1. orthorhombic Co₂FeMn₃Ni₆ [Pmm2, No. 25], +2% biaxial strain in the (001) plane, other dimensions held: r²SCAN (remark: doubtful: it relaxed to a cell whose proportions differ from the given one's by over 8%) D(E) averaged from about 0.4 eV below to about 0.4 eV above EF 0.571 states/eV per atom, spin polarization P close to the Fermi level -49.00 %, largest single-site spin moment (m_max) 3.711 Bohr magnetons, energy relative to the unstrained structure 10.41 meV/atom, average of the two in-plane principal stresses (tension taken as positive) 7.021 GPa
2. tetragonal Au₃Ni₄ [I4/mmm, No. 139], spins ferromagnetic: LDA D(E) averaged from about 0.4 eV below to about 0.4 eV above EF 1.318 states/eV per atom, spin polarization P close to the Fermi level -46.40 %, largest single-site spin moment (m_max) 0.477 Bohr magnetons
3. orthorhombic MnO₈Sn₂Ta [Imm2, No. 44]: GGA-PBEsol (remark: doubtful: the cell isn't fully relaxed) D(E) averaged from about 0.4 eV below to about 0.4 eV above EF 0.153 states/eV per atom, spin polarization P close to the Fermi level 72.08 %, maximum zone-centre phonon frequency ω_max of the modelled cell 793.9 1/cm, largest single-site spin moment (m_max) 3.494 Bohr magnetons, energy relative to the Cmmm ordering -7.184 meV/atom
4. URh2Si2 [Fmmm]: HSE06 D(E) averaged from about 0.4 eV below to about 0.4 eV above EF 0.372 states/eV per atom, largest single-site spin moment (m_max) 2.180 Bohr magnetons [experiment: URh2Si2 (ThCr2Si2 type, I4/mmm): ordered moment 2 μB (for U)]
5. orthorhombic Fe₂Ru₅Si [Pbam, No. 55]: HSE06 (remark: not the ground state) D(E) averaged from about 0.4 eV below to about 0.4 eV above EF 0.520 states/eV per atom, spin polarization P close to the Fermi level 38.97 %, largest single-site spin moment (m_max) 3.464 Bohr magnetons
6. tetragonal AuNi₉Sn₂ [P4/mmm, No. 123]: BLYP D(E) averaged from about 0.4 eV below to about 0.4 eV above EF 1.170 states/eV per atom, spin polarization P close to the Fermi level -21.31 %, largest single-site spin moment (m_max) 0.372 Bohr magnetons
7. hexagonal Ge₄NdRh₆ [P6̄m2, No. 187], at 8 GPa: r²SCAN D(E) averaged from about 0.4 eV below to about 0.4 eV above EF 0.375 states/eV per atom
8. monoclinic Au₂GaS₃ [Cc, No. 9]: r²SCAN D(E) averaged from about 0.4 eV below to about 0.4 eV above EF 0.266 states/eV per atom
9. orthorhombic nickel disilicide (NiSi₂) [Pnnm, No. 58]: r²SCAN D(E) averaged from about 0.4 eV below to about 0.4 eV above EF 0.299 states/eV per atom
10. orthorhombic MoNb₂S₈Ti [Imm2, No. 44], on the lattice of ZrNb2MoS8: rev-vdW-DF2 D(E) averaged from about 0.4 eV below to about 0.4 eV above EF 0.675 states/eV per atom
11. monoclinic Ag₂Sn₂Te₃ [P2₁/c, No. 14]: GGA-PBEsol D(E) averaged from about 0.4 eV below to about 0.4 eV above EF 0.280 states/eV per atom
12. LaB6 [P4/mmm], on the lattice of PuB6: PBEsol+SOC D(E) averaged from about 0.4 eV below to about 0.4 eV above EF 0.129 states/eV per atom
13. ScB12 [Fm-3m], at 3 GPa: HSE06 D(E) averaged from about 0.4 eV below to about 0.4 eV above EF 0.065 states/eV per atom
14. trigonal Hf₃N₆NbTa₂ [P3m1, No. 156]: AM05 D(E) averaged from about 0.4 eV below to about 0.4 eV above EF 0.285 states/eV per atom
15. cubic CrRh₃ [Pm3̄m, No. 221], spins tetrahedral: GGA-PBEsol D(E) averaged from about 0.4 eV below to about 0.4 eV above EF 1.163 states/eV per atom, largest single-site spin moment (m_max) 1.433 Bohr magnetons
16. monoclinic MnSe₄TiV [Cm, No. 8], spins parallel: GGA-PBEsol D(E) averaged from about 0.4 eV below to about 0.4 eV above EF 0.731 states/eV per atom, spin polarization P close to the Fermi level 0.39 %, largest single-site spin moment (m_max) 3.467 Bohr magnetons